DFT results

Within r2SCAN, Be2InNb6O11 in P-3m1 is found to have a ρ of 5.14 g/cm³, an E_compound − E_competing phases of 164 meV atom⁻¹, a cohesive energy (E_coh) of 6.36 eV/atom and an electronic density of states at the Fermi level N(E_F) of 0.25 per eV per atom.
SrNb3F9 in P-1 was studied in r2SCAN, where its ρ equals 4.68 g/cm³, its E_compound − E_competing phases equals 27 meV atom⁻¹ and its cohesive energy (E_coh) equals 5.46 eV/atom.
Ga11AlO18 in Cm was studied in r²SCAN+rVV10, where its ρ equals 5.81 g/cm³, its E_compound − E_competing phases equals 2 meV atom⁻¹ and its cohesive energy (E_coh) equals 5.19 eV/atom.
In the lab, Ag2Te (P21/c) shows a density of 8.32 g/cm³ and a cohesive energy of 2.82 eV per atom (heats of formation). Within r²SCAN+rVV10, Ag2Te (disilver telluride) in I4_132 is found to have a ρ of 8.16 g/cm³, an E_compound − E_competing phases of 27 meV atom⁻¹ and a cohesive energy (E_coh) of 2.98 eV/atom.